## fcc Cu Σ13 (320)[001] symmetric tilt GB with Ta at the boundary, segregant areal density 1.45 nm^-2
DFT (PBEsol) results
remark: the same calculation in r2SCAN missed its lab check
segregation energy at the most stable site, relative to the most stable site in bulk Cu (negative = bound): -0.81 eV